Simulation summary

Q: What does r2SCAN meta-GGA give for Ba1 Ga2 Mg1 Sn2 in #164?
A: The resistivity–mean free path product along the worst axis is 79.1 ×10⁻¹⁶ Ω m².

Q: What does r2SCAN meta-GGA give for V2MoB4 in Immm?
A: The resistivity–mean free path product along the worst axis is 12.3 ×10⁻¹⁶ Ω m².